transition-state theory on PBEsol with r2SCAN+rVV10's prefactor predicts that a single B adatom on Cu(110) (remark: the same calculation in r2SCAN+rVV10 missed its lab check on barriers; the adatom is metastable, as it's lower once it enters or rearranges the surface) has a rate per path of hopping in the second easiest direction (25 °C) of 1.4e-14 s⁻¹, a rate per path of hopping in the second easiest direction (100 °C) of 3.4e-09 s⁻¹, a rate per path of hopping in the second easiest direction (250 °C) of 0.0048 s⁻¹ and a rate per path of hopping in the second easiest direction (400 °C) of 12 s⁻¹.